DFT results

O vacancy in amorphous In–Ga–Zn–O with a cation ratio In:Ga:Zn of 10:1:1, sample-averaged, E_F = CBM, ½O2 reference / DD-PBE0 (remark: a learned potential made the glass; not checked against measurements) / E_f + E_m (lowest formation energy, long-range migration barrier), q = +2 3.01 eV
H_i in a-Ga-Zn-O (Ga:Zn = 1:1), simulation cell of 162 atoms, sample ID 1, Fermi level at the conduction band bottom, energies vs. ½H2 / DD-PBE0 (remark: a learned potential made the glass; the activation energy is too high, to judge by measurements) / E_f + E_m (lowest formation energy, long-range migration barrier), q = +1 1.45 eV
an O vacancy in amorphous In-Ga-Zn oxide (In:Ga:Zn = 2:1:1), 171-atom sample no. 2, Fermi level at the conduction band minimum, against ½O2 / HSE06 (relaxed in HSE06) (remark: a learned potential made the glass; not checked against measurements; corrected for the glass's own relaxation) / E_f + E_m (lowest formation energy, long-range migration barrier), q = +2 3.03 eV
interstitial H in amorphous InGaZnO4, 168-atom sample no. 8, Fermi level at the conduction band minimum, against ½H2 / HISS (remark: a learned potential made the glass; the activation energy is too high, to judge by measurements; corrected for the glass's own relaxation) / E_f + E_m (lowest formation energy, long-range migration barrier), q = +1 0.82 eV
H_i in a-Ga-Zn-O (Ga:Zn = 2:1), simulation cell of 168 atoms, sample ID 1, Fermi level at the conduction band bottom, energies vs. ½H2 / HSE (remark: a learned potential made the glass; the activation energy is too high, to judge by measurements) / E_f + E_m (lowest formation energy, long-range migration barrier), q = +1 1.15 eV
H_i in a-In-Zn-O (In:Zn = 1:1), simulation cell of 162 atoms, sample ID 7, Fermi level at the conduction band bottom, energies vs. ½H2 / r²SCAN (remark: a learned potential made the glass; the activation energy is too high, to judge by measurements) / E_f + E_m (lowest formation energy, long-range migration barrier), q = +1 -0.39 eV
O-site vacancy in 5:1 Ga:Zn amorphous oxide (cation atomic ratio), sample-averaged, E_F = CBM, ½O2 reference / HSE (remark: a learned potential made the glass; not checked against measurements) / E_f + E_m (lowest formation energy, long-range migration barrier), q = +2 5.11 eV
interstitial H in amorphous Ga2O3, 180-atom sample no. 8, Fermi level at the conduction band minimum, against ½H2 / HISS (remark: a learned potential made the glass; the activation energy is too high, to judge by measurements; the highest saddle's energy is only estimated) / E_f + E_m (lowest formation energy, long-range migration barrier), q = +1 1.79 eV
H_i in a-Ga-Zn-O (Ga:Zn = 1:5), simulation cell of 150 atoms, sample ID 6, Fermi level at the conduction band bottom, energies vs. ½H2 / HISS (remark: a learned potential made the glass; the activation energy is too high, to judge by measurements) / E_f + E_m (lowest formation energy, long-range migration barrier), q = +1 0.82 eV
H_i in a-In-Zn-O (In:Zn = 2:1), sample-averaged, E_F = CBM, ½H2 reference / HSE (remark: a learned potential made the glass; the activation energy is too high, to judge by measurements) / E_f + E_m (lowest formation energy, long-range migration barrier), q = +1 -0.20 eV
interstitial H in amorphous In-Ga-Zn oxide (In:Ga:Zn = 2:1:3), 162-atom sample no. 2, Fermi level at the conduction band minimum, against ½H2 / HISS (remark: a learned potential made the glass; the activation energy is too high, to judge by measurements) / E_f + E_m (lowest formation energy, long-range migration barrier), q = +1 0.29 eV
O vacancy in amorphous In–Ga–Zn–O with a cation ratio In:Ga:Zn of 4:1:1, simulation cell of 174 atoms, sample ID 3, Fermi level at the conduction band bottom, energies vs. ½O2 / DD-PBE0 (remark: a learned potential made the glass; not checked against measurements) / E_f + E_m (lowest formation energy, long-range migration barrier), q = +2 3.66 eV
O-site vacancy in 3:1 In:Ga amorphous oxide (cation atomic ratio), simulation cell of 180 atoms, sample ID 4, Fermi level at the conduction band bottom, energies vs. ½O2 / HISS (remark: a learned potential made the glass; not checked against measurements; the highest saddle's energy is only estimated; corrected for the glass's own relaxation; a lower path may be missing) / E_f + E_m (lowest formation energy, long-range migration barrier), q = +2 3.24 eV
H interstitial in amorphous In-Ga-Zn-O (In:Ga:Zn = 2:3:1), simulation cell of 174 atoms, sample ID 1, Fermi level at the conduction band bottom, energies vs. ½H2 / DD-PBE0 (remark: a learned potential made the glass; the activation energy is too high, to judge by measurements) / E_f + E_m (lowest formation energy, long-range migration barrier), q = +1 0.96 eV
O vacancy in amorphous In–Ga–Zn–O with a cation ratio In:Ga:Zn of 3:1:2, simulation cell of 168 atoms, sample ID 2, Fermi level at the conduction band bottom, energies vs. ½O2 / HISS (remark: a learned potential made the glass; not checked against measurements) / E_f + E_m (lowest formation energy, long-range migration barrier), q = +2 3.90 eV
O-site vacancy in 1:2 Ga:Zn amorphous oxide (cation atomic ratio), simulation cell of 156 atoms, sample ID 7, Fermi level at the conduction band bottom, energies vs. ½O2 / HISS (remark: a learned potential made the glass; not checked against measurements; corrected for the glass's own relaxation) / E_f + E_m (lowest formation energy, long-range migration barrier), q = +2 5.66 eV
H interstitial in amorphous In-Ga-Zn-O (In:Ga:Zn = 1:1:2), simulation cell of 162 atoms, sample ID 6, Fermi level at the conduction band bottom, energies vs. ½H2 / DD-PBE0 (remark: a learned potential made the glass; the activation energy is too high, to judge by measurements) / E_f + E_m (lowest formation energy, long-range migration barrier), q = +1 0.69 eV
H interstitial in amorphous In-Ga-Zn-O (In:Ga:Zn = 1:3:6), simulation cell of 154 atoms, sample ID 5, Fermi level at the conduction band bottom, energies vs. ½H2 / HSE06 (relaxed in HSE06) (remark: a learned potential made the glass; the activation energy is too high, to judge by measurements) / E_f + E_m (lowest formation energy, long-range migration barrier), q = +1 0.49 eV
O-site vacancy in 2:1 In:Ga amorphous oxide (cation atomic ratio), simulation cell of 180 atoms, sample ID 2, Fermi level at the conduction band bottom, energies vs. ½O2 / HISS (remark: a learned potential made the glass; not checked against measurements) / E_f + E_m (lowest formation energy, long-range migration barrier), q = +2 3.83 eV
interstitial H in amorphous In-Ga-Zn oxide (In:Ga:Zn = 3:2:1), 174-atom sample no. 6, Fermi level at the conduction band minimum, against ½H2 / HSE (remark: a learned potential made the glass; the activation energy is too high, to judge by measurements) / E_f + E_m (lowest formation energy, long-range migration barrier), q = +1 0.18 eV
O vacancy in amorphous In–Ga–Zn–O with a cation ratio In:Ga:Zn of 1:3:2, simulation cell of 168 atoms, sample ID 6, Fermi level at the conduction band bottom, energies vs. ½O2 / HSE06 (relaxed in HSE06) (remark: a learned potential made the glass; not checked against measurements) / E_f + E_m (lowest formation energy, long-range migration barrier), q = +2 4.52 eV
H_i in a-In-Sn-O (In:Sn = 9:1), simulation cell of 153 atoms, sample ID 5, Fermi level at the conduction band bottom, energies vs. ½H2 / HSE (remark: a learned potential made the glass; the activation energy is too high, to judge by measurements) / E_f + E_m (lowest formation energy, long-range migration barrier), q = +1 -0.39 eV
H_i in a-In-Zn-O (In:Zn = 1:3), simulation cell of 153 atoms, sample ID 4, Fermi level at the conduction band bottom, energies vs. ½H2 / HISS (remark: a learned potential made the glass; the activation energy is too high, to judge by measurements; the highest saddle's energy is only estimated) / E_f + E_m (lowest formation energy, long-range migration barrier), q = +1 0.58 eV
oxygen vacancy (V_O) in a-In2O3, simulation cell of 180 atoms, sample ID 6, Fermi level at the conduction band bottom, energies vs. ½O2 / HISS (remark: a learned potential made the glass; not checked against measurements; corrected for the glass's own relaxation) / E_f + E_m (lowest formation energy, long-range migration barrier), q = +2 3.48 eV
H_i in a-In-Zn-O (In:Zn = 1:2), simulation cell of 156 atoms, sample ID 2, Fermi level at the conduction band bottom, energies vs. ½H2 / r²SCAN (remark: a learned potential made the glass; the activation energy is too high, to judge by measurements; corrected for the glass's own relaxation) / E_f + E_m (lowest formation energy, long-range migration barrier), q = +1 -0.22 eV
H interstitial in amorphous In-Ga-Zn-O (In:Ga:Zn = 2:2:1), simulation cell of 168 atoms, sample ID 7, Fermi level at the conduction band bottom, energies vs. ½H2 / r²SCAN (remark: a learned potential made the glass; the activation energy is too high, to judge by measurements) / E_f + E_m (lowest formation energy, long-range migration barrier), q = +1 0.12 eV
O-site vacancy in 1:2 In:Ga amorphous oxide (cation atomic ratio), simulation cell of 180 atoms, sample ID 2, Fermi level at the conduction band bottom, energies vs. ½O2 / HISS (remark: a learned potential made the glass; not checked against measurements; corrected for the glass's own relaxation) / E_f + E_m (lowest formation energy, long-range migration barrier), q = +2 5.27 eV
H_i in a-In-Ga-O (In:Ga = 1:1), simulation cell of 180 atoms, sample ID 5, Fermi level at the conduction band bottom, energies vs. ½H2 / HSE (remark: a learned potential made the glass; the activation energy is too high, to judge by measurements) / E_f + E_m (lowest formation energy, long-range migration barrier), q = +1 0.33 eV